rhombohedral Ba3Mn2O8 (No. 166), element: Mn; PBEsol+U+V (U and V by linear response); largest magnetic moment on any atom calculated with PBEsol+U+V: 1.49 μ_B
orthorhombic Ba2ThO4 (No. 55); HSE06 hybrid DFT; calculated min. direct gap: 4.69 eV